First-principles data

hybrid DFT (HSE06) gives BaPbTi2O6 in R3m (remark: doubtful: it includes the strain energy of another functional's geometry) a ΔE_mix vs. R3m BaTiO3 and R3m PbTiO3 of 1.848 meV atom⁻¹.
DFT (PBE) predicts that the point defect Al_Ge (next to 1 Ge and 3 Si) in ordered Ge0.75Si0.25 in P63mc (-1.6% equibiaxial strain parallel to (0001), Al doping level 4.17%) has a calculated electronic gap between occupied and empty levels of 0.000 eV.
HSE06@PBE gives a two-dimensional structure of monoclinic germanium arsenide in C2/m (2L) an electron affinity of 3.6 eV.
WC predicts that LiAg3 in Fmmm has a DOS near EF (about ±0.4 eV) of 0.279 states/eV per atom.
PBEsol+D3(BJ) predicts that a (001) slab of orthorhombic barium hydride (3.9 Å thick film) (remark: doubtful: it includes the strain energy of another functional's geometry) has a surface energy σ of 0.7 J/m².
DFT (PBE) gives a (001) thin film of scandium antimonide (ScSb) (approx. thickness 12 Å, Y instead of the outermost Sc) a DOS near EF (about ±0.2 eV) of 0.203 states/eV per atom.
DFT (PBE) gives HfTiSi2O8 in Imm2 (remark: doubtful: it includes the strain energy of another functional's geometry) a ΔE_mix vs. Immm TiSi3O8 and Immm Hf3TiO8 of 78.35 meV atom⁻¹.
DFT (r2SCAN) predicts that a (111) slab of L12 scandium trialuminide (14.1 Å thick film) (remark: doubtful: it includes the strain energy of another functional's geometry) has a surface energy σ of 1.3 J/m².